Simulation summary

crystal	space group	case	method	remark	result	expt.
In₂PSb	R3m	Se incorporated on the Sb sublattice (Se(Sb)), substituted fraction x = 1/7	DFT-PBE	doubtful	density of electronic states g(E) within roughly 0.4 eV on either side of the Fermi level 0.115 states/eV per atom	-
Cr₈CN₃	C222	-	DFT-PBEsol	-	D_calc 6.938 g/cm³; average nearest-neighbour interatomic distance 1.891 Å; a 5.491 Å; b 7.459 Å; c lattice constant 5.494 Å; mean Cr–neighbor distance (3 nearest neighbors) 1.925 Å	-
BiSbSTe₂	R3m	isolated sheet, thickness 1 layer	PBE+D3(BJ)	doubtful	electron affinity χ 3.95 eV	-
InCl	Cmcm	neutral In-site vacancy (V(In)), In-rich environment, 24 atoms per supercell	DFT-PBE	doubtful: it includes the strain energy of another functional's geometry	ΔEf 0.62 eV	-
4H-SiC	-	Ga incorporated on the Si sublattice (Ga(Si)) (site 1 of 2), substituted fraction x = 1/16	DFT-PBE	-	substitution energy 2.49 eV	-
SnSSe	C2/m	isolated sheet, thickness 1 layer	DFT (LDA)	-	cleavage energy 0.21 J/m2	-
L10 AgPd	-	-	MACE-MPA-0 (machine-learned potential)	-	Hill shear modulus 36.99 GPa; Young's modulus (Voigt–Reuss–Hill average) 99.38 GPa; highest phonon frequency at q = 0 for the cell used in the calculation 170.7 cm-1; mixing enthalpy (reference states: Ag and Pd, both in space group Fm3̄m) -33.86 meV/atom; Poisson's ratio (Hill) 0.344; longitudinal wave velocity of the polycrystalline aggregate 3.815 km s⁻¹	-
LaNiGa₂	Cmmm	-	PET-OMat-S (machine-learned potential)	-	ΔEf -0.62 eV per atom	-
VNbCN	R3m	B incorporated on the C sublattice (B(C)), substituted fraction x = 1/7	DFT (r2SCAN)	-	density of electronic states g(E) within roughly 0.4 eV on either side of the Fermi level 0.444 states/eV per atom	-
InGaAlAs₃	-	(010) slab, film thickness ca. 10 Å, Miller indices {100} in the underlying tetragonal lattice, P substitution at the outermost As positions	PBE+D3	-	electron affinity χ 4.27 eV	-
TcNi₃	Pm3̄m	-	DFT-PBEsol	-	B0 237 GPa	-
diamond cubic Si	-	-	CHGNet 0.3.0 (machine-learned potential)	-	highest phonon frequency at q = 0 for the cell used in the calculation 398.3 cm-1	-
Si4C3Ge	Amm2	neutral Cu interstitial, 32-atom cell	DFT (r2SCAN)	-	density of electronic states g(E) within roughly 0.4 eV on either side of the Fermi level 0.132 states/eV per atom	-
GeP	C2/m	-	PBE+D3	doubtful: it includes the strain energy of another functional's geometry	ΔEf -0.03 eV per atom	formation enthalpy = -21 kJ/mol (298.15 K)
In₂GaSe₂S	Cm	isolated sheet, thickness 1 layer	PBE+D3(BJ)	-	theoretical bandgap energy 1.69 eV	-
HfWN₂	P3	neutral W-site vacancy (V(W)) (site 3 of 3), 36-atom supercell, referenced to the pure elements	DFT-PBE	-	ΔEf 1.26 eV	-
quartz-type GeO₂	-	N incorporated on the O sublattice (N(O)), dopant: N, 16.7%	PBE+D3(BJ)	-	net μ_spin per cell 1 μB; highest spin moment of any atom 0.612 μB	-
GaAl₃N₄	Pmc2₁	neutral N-site vacancy (V(N)) (site 1 of 4), 32-atom host supercell	DFT-PBE	-	average outward displacement of the defect's nearest neighbors -0.038 Å; maximum host-atom displacement 0.130 Å	-
Mn2SiGe	P21	(100) surface, 13.7 Å film	PET-OMat-S (machine-learned potential)	-	E_surf 1.45 J/m2	-
fluorite-type CoSi₂	Fm3̄m	(111) slab, 15.5 Å thick film	DFT (LDA)	-	workfunction 5.27 eV	CoSi2 (Fm-3m): work function = 4.4 eV (approximate mid-value of reported values)
Hf₂TaS₅Se	P3m1	neutral Ta-on-Hf antisite (Ta(Hf)) (site 2 of 2), 36-atom host supercell	PBE+D3(BJ)	-	average outward displacement of the defect's nearest neighbors -0.043 Å; maximum host-atom displacement 0.050 Å	-
Al4As3P	Pm-3m	-	DFT-PBEsol	-	theoretical bandgap energy 0.00 eV	-
SnZnSe₂	R3m	isolated sheet, 2-layer stack	PBE+D3	doubtful	ionisation energy 6.23 eV	-
SrMg₃	P6₃/mmc	-	PET-OMat-S (machine-learned potential)	-	average volume per atom 29.7 A^3/atom	-
Pt2HgSe3	P-3m1	-	DFT-PBE	-	a 7.509 Å; c lattice constant 5.478 Å	a = 7.348, c = 5.295 Å (jacutingaite, powder X-ray diffraction)
rock-salt PbS	-	(001) slab, 14.6 Å thick film	DFT (r2SCAN)	-	ionisation energy 4.22 eV	PbS (Fm-3m): ionisation energy = 5 eV (photoemission threshold)
Ag₂BrCl	P4/mmm	-	DFT-PBE	-	Hill shear modulus 7.91 GPa; Young's modulus (Voigt–Reuss–Hill average) 22.28 GPa; mixing energy relative to AgBr and AgCl in the Fm3̄m structure 4.332 meV/atom; Poisson's ratio (Hill) 0.408; longitudinal wave velocity of the polycrystalline aggregate 2.952 km s⁻¹; vt (polycrystal) 1.163 km s⁻¹	-
Ba₂SrPt₃Sb₃	R32	Cd incorporated on the Sb sublattice (Cd(Sb)), substituted fraction x = 1/12	PET-OMat-S (machine-learned potential)	-	substitution energy 1.10 eV	-
elpasolite-type Cs₂AgInF₆	-	(110) slab, 6.4 Å thick film	HSE06@PBE	-	ionisation energy 7.76 eV	-
SnGe₄SeTe₄	Cm	neutral Sn-on-Ge antisite (Sn(Ge)) (site 1 of 4), 30-atom supercell, referenced to the pure elements	MACE-MPA-0 (machine-learned potential)	doubtful: it includes the strain energy of another functional's geometry	ΔEf -0.23 eV	-
LiFeP	P4/nmm	S incorporated on the P sublattice (S(P)), substituted fraction x = 1/8	DFT-PBE	-	density of electronic states g(E) within roughly 0.4 eV on either side of the Fermi level 0.467 states/eV per atom	-
LiCuS	P42/mmc	(101) surface, 9.5 Å film	DFT-PBEsol	-	average nearest-neighbour interatomic distance 2.317 Å; z_max − z_min of the slab's atomic positions 8.055 Å; shortest interatomic contact 2.223 Å	-